DFT results

C4H12BN [#2]; HSE06; theoretical band gap with spin-orbit coupling 6.85 eV
K3GdCl6 [#148]; HSE06; theoretical least direct gap 6.60 eV
NaTl3Te2 [#12]; r²SCAN+rVV10; field gradient Vzz (Na) -0.34 ×10²¹ V/m²; field gradient's asymmetry (Na) 0.71; quadrupole coupling size (Na) 0.866 MHz; highest NQR line (Na) 0.467 MHz
CoRuIr2 [#123]; r2SCAN; states at Fermi level with spin-orbit coupling 0.91 per eV per atom; cohesive energy with spin-orbit coupling 5.87 eV/atom